amorphous InGaZnO4 (cooled at 3 K/ps), Ga atom (bonded to 4 O; 3.87 Å from the defect) (the higher in shift of 2 such) at interstitial H (charge -1; as H on metal; nearest metals Zn at 1.8 Å, In at 1.9 Å, Zn at 2.5 Å, In at 3.4 Å and Zn at 3.5 Å) | r2SCAN meta-GGA (remark: not checked against measurements; a learned potential made the glass; usually not the lowest form at this charge; includes a lasting rearrangement of the glass; without the cell's charged background, about 0.2 eV higher per unit of positive charge; with the core hole its sign may differ) | initial-state contribution to the Ga 1s binding energy shift from the average over Ga atoms in the defect-free film: 0.10 eV | initial-state contribution to the Ga 1s binding energy shift, referenced to the same atom with no defect present: 0.10 eV